compound  space group  method  remark  result
Mg2HgCdS4  I-42m  r2SCAN+rVV10  -  equilibrium crystal shape (ECS) elongation 1; equilibrium morphology flatness 1.02; fractional area of the dominant set of symmetry-equivalent faces on the Wulff polyhedron 67 %; weighted surface energy γ̄ (Wulff shape) 0.619 J m-2; formation energy ΔE_f for a 5 nm crystallite -0.940 eV/atom; particle sphericity from the Wulff construction 0.91
Au2HfAl  Fm-3m  r2SCAN meta-GGA  -  equilibrium crystal shape (ECS) elongation 1; equilibrium morphology flatness 1; weighted surface energy γ̄ (Wulff shape) 1.26 J m-2; formation energy ΔE_f for a 5 nm crystallite -0.349 eV/atom; particle sphericity from the Wulff construction 0.96
Hf3Cu2Ga3  Cmcm, #63  r2SCAN meta-GGA  -  equilibrium crystal shape (ECS) elongation 1.07; equilibrium morphology flatness 1.06; fractional area of the dominant set of symmetry-equivalent faces on the Wulff polyhedron 22 %; weighted surface energy γ̄ (Wulff shape) 1.877 J m-2; formation energy ΔE_f for a 5 nm crystallite -0.230 eV/atom; particle sphericity from the Wulff construction 0.96
Pd3Te8  R-3, #148  r2SCAN+rVV10  with most of the surface rearranged  equilibrium crystal shape (ECS) elongation 1.07; equilibrium morphology flatness 1; fractional area of the dominant set of symmetry-equivalent faces on the Wulff polyhedron 32 %; weighted surface energy γ̄ (Wulff shape) 0.517 J m-2; formation energy ΔE_f for a 5 nm crystallite -0.151 eV/atom; particle sphericity from the Wulff construction 0.96
HoNiGe2  Cmcm, #63  r2SCAN meta-GGA  -  equilibrium crystal shape (ECS) elongation 1.23; equilibrium morphology flatness 1.05; fractional area of the dominant set of symmetry-equivalent faces on the Wulff polyhedron 52 %; weighted surface energy γ̄ (Wulff shape) 1.14 J m-2; formation energy ΔE_f for a 5 nm crystallite -0.580 eV/atom; particle sphericity from the Wulff construction 0.94
MgZnSn2As4  I-4, #82  r2SCAN+rVV10  -  equilibrium crystal shape (ECS) elongation 1.03; equilibrium morphology flatness 1; fractional area of the dominant set of symmetry-equivalent faces on the Wulff polyhedron 32 %; weighted surface energy γ̄ (Wulff shape) 0.81 J m-2; formation energy ΔE_f for a 5 nm crystallite -0.151 eV/atom; particle sphericity from the Wulff construction 0.96
CuScW2O8  C2/c, #15  r2SCAN meta-GGA  -  equilibrium crystal shape (ECS) elongation 1.27; equilibrium morphology flatness 1.18; fractional area of the dominant set of symmetry-equivalent faces on the Wulff polyhedron 32 %; weighted surface energy γ̄ (Wulff shape) 0.737 J m-2; formation energy ΔE_f for a 5 nm crystallite -2.359 eV/atom; particle sphericity from the Wulff construction 0.92
GdTiO3  Pnma, #62  r2SCAN meta-GGA  -  equilibrium crystal shape (ECS) elongation 1; equilibrium morphology flatness 1.02; fractional area of the dominant set of symmetry-equivalent faces on the Wulff polyhedron 52 %; weighted surface energy γ̄ (Wulff shape) 1.391 J m-2; formation energy ΔE_f for a 5 nm crystallite -3.360 eV/atom; particle sphericity from the Wulff construction 0.94
Yb3PbO  Pm-3m  r2SCAN meta-GGA  -  equilibrium crystal shape (ECS) elongation 1; equilibrium morphology flatness 1; weighted surface energy γ̄ (Wulff shape) 1.048 J m-2; formation energy ΔE_f for a 5 nm crystallite -1.535 eV/atom; particle sphericity from the Wulff construction 0.98
Zr3SnO8  P-43m, #215  r2SCAN meta-GGA  -  equilibrium crystal shape (ECS) elongation 1; equilibrium morphology flatness 1; fractional area of the dominant set of symmetry-equivalent faces on the Wulff polyhedron 57 %; weighted surface energy γ̄ (Wulff shape) 1.352 J m-2; formation energy ΔE_f for a 5 nm crystallite -3.105 eV/atom; particle sphericity from the Wulff construction 0.94
Bi5Al2O12  C2/m, #12  r2SCAN meta-GGA  -  equilibrium crystal shape (ECS) elongation 1.03; equilibrium morphology flatness 1.18; fractional area of the dominant set of symmetry-equivalent faces on the Wulff polyhedron 19 %; weighted surface energy γ̄ (Wulff shape) 0.507 J m-2; formation energy ΔE_f for a 5 nm crystallite -1.615 eV/atom; particle sphericity from the Wulff construction 0.93
Ba2Zr5O9  P4/mmm, #123  r2SCAN meta-GGA  -  equilibrium crystal shape (ECS) elongation 1.05; equilibrium morphology flatness 1; fractional area of the dominant set of symmetry-equivalent faces on the Wulff polyhedron 32 %; weighted surface energy γ̄ (Wulff shape) 1.18 J m-2; formation energy ΔE_f for a 5 nm crystallite -3.075 eV/atom; particle sphericity from the Wulff construction 0.89